{"formula": "α-quartz SiO2", "sg": "P3221", "case": "Cu on Si's site, charge +1, spin 2, about C2 symmetry, nucleus: O with 2 Si at 1.59 to 1.63 Å, 4.29 Å from the atom with the most spin, mean of 2 alike", "xc": "r²SCAN on HSE06 geometries", "remark": "a lower, rearranged state exists", "oxygen-17 quadrupole coupling constant (QCC) [MHz]": -4.87, "integrated spin magnetization in the atom's Voronoi volume [electrons]": 0.059}
{"formula": "chlorine-passivated Si(100)-2×1 surface with a single Cl on every dimer atom", "case": "N atom (in C8H24N4Zr; bonded to 2 C and Zr; one of 3 alike) of reacted Zr(NMe2)4 (split into C6H18ClN3Zr (with Cl from the slab, with no bond to the surface) and C2H6N (on Si)), at a coverage of 0.85/nm²", "xc": "PBEsol ΔSCF on r²SCAN+rVV10 geometries", "remark": "not checked against measurements; other products may be lower", "binding-energy shift of the N 1s photoelectron peak relative to the N site bonded to 2 C and Zr in the gas-phase TDMAZ precursor [eV]": 0.12}